Calculated properties

Within r2SCAN+D3(BJ)-ATM, LaGeTaO6 [P-31c] is found to have a static dielectric constant κ of 22.3.
Cs2RbBi3Te2SSe3 [P1] was studied in PBEsol (remark: doubtful), where its static dielectric constant κ equals 32.6.
Y3ScO6 [R-3] (+2% uniaxial strain along [11-20]) was studied in r2SCAN+D3(BJ), where its static dielectric constant κ equals 13.2.
Na3AlGa2O6 [C2/m] was studied in r²SCAN, where its static dielectric constant κ equals 9.4.
BiInS3 [R-3] was studied in r²SCAN, where its static dielectric constant κ equals 30.4.
NaBaIrH6 [F-43m] was studied in PBEsol, where its static dielectric constant κ equals 9.3.
RbCa2O6I [R-3] was studied in r²SCAN, where its static dielectric constant κ equals 8.6.
CdZn5SSe5 [Cm] (+2.4% shear strain between [001] and [010]) was studied in PBEsol (remark: doubtful), where its static dielectric constant κ equals 10.1.
Within r²SCAN, ZnSiO3 [R3c] is found to have a static dielectric constant κ of 24.2.
La2YScO6 [P-6m2] was studied in PBEsol, where its static dielectric constant κ equals 21.0.
B3PAsSb [P3m1] was studied in N12, where its static dielectric constant κ equals 10.6.
Within PBEsol, RbCsSc2S4 [P-6m2] is found to have a static dielectric constant κ of 14.6.
hexagonal delafossite ScCuO2 (+1% uniaxial strain along [0001]) was studied in PBEsol, where its static dielectric constant κ equals 13.7.
Mg3PI3 [Pm] was studied in PBEsol, where its static dielectric constant κ equals 7.2.
YAgOSe [P4/nmm] was studied in PBEsol (remark: doubtful), where its static dielectric constant κ equals 26.2.
Within PBEsol, CsKSb2O4 [C2] (remark: doubtful: it relaxed to a cell whose proportions differ from the given one's by over 8%) is found to have a static dielectric constant κ of 9.4.